Simulation summary

| formula | space group | system | functional | result |
|---|---|---|---|---|
| CaZnO₂ | Pmmn | -2.4% biaxial strain in the (001) plane | PET-OMAD-S (machine-learned potential) | strain-induced change in total energy 11.80 meV/atom; mean in-plane stress σ∥ (positive = tensile) -6.901 GPa |
| RuGa₂ | Fddd | +0.5% biaxial strain in the (001) plane | MS1 | strain-induced change in total energy 2.014 meV/atom; mean in-plane stress σ∥ (positive = tensile) 1.231 GPa |
| bismuth oxyselenide (Bi₂O₂Se) | I4/mmm | +0.75% shear strain between [001] and [100] | PET-OMAD-S+D3(BJ) (machine-learned potential) | strain-induced change in total energy 0.072 meV/atom; shear stress τ 0.183 GPa |
| scandium dioxide (ScO₂) | C2/m | -2.4% biaxial strain in the (001) plane | SevenNet-l3i5+D3(BJ) (machine-learned potential) | strain-induced change in total energy 11.09 meV/atom; mean in-plane stress σ∥ (positive = tensile) -7.175 GPa |